Calculated properties

Formula & Space group & System & Method & Remark & E$_{f}$ [eV] \\
\hline
Ta$_{5}$NbW$_{3}$Ru$_{3}$ & #6 & neutral Ru vacancy (site 1 of 3), 24-atom cell, from the pure elements & DFT (r2SCAN) & - & 3.3 \\
ordered Sn$_{0.125}$Ge$_{0.875}$Se$_{0.875}$Te$_{0.125}$ & #25 & neutral Se vacancy (site 1 of 5), 32-atom cell, from the pure elements & PET-OMAD-S (machine-learned potential) & doubtful: the cell's symmetry or starting geometry may have kept it from a lower structure & 2.4 \\
TaNbCo4 & P-6m2 & neutral Co vacancy (site 3 of 3), 36-atom cell, from the pure elements & DFT (r2SCAN) & - & 2.2 \\
TaMo3Se6Te2 & Cm & neutral Te vacancy (next to 1 Mo and 2 Ta), 24-atom cell, from the pure elements & r²SCAN+rVV10 & - & 2.0 \\
WMoCrC3 & P3m1 & neutral W-on-Mo antisite, 24-atom cell, from the pure elements & DFT (r2SCAN) & - & 0.0 \\
Bi$_{2}$InSe$_{4}$Cl & #12 & neutral Bi vacancy, 24-atom cell, from the pure elements & DFT (PBEsol) & - & 3.4 \\
Y$_{4}$Rh$_{3}$Au & #123 & neutral Y vacancy (8-fold site), 32-atom cell, from the pure elements & r²SCAN+SOC & doubtful: it includes the strain energy of another functional's geometry & 3.6 \\
Mg$_{5}$Y & #155 & neutral C interstitial, 24-atom cell, Mg-rich & DFT (PBEsol) & - & 0.6 \\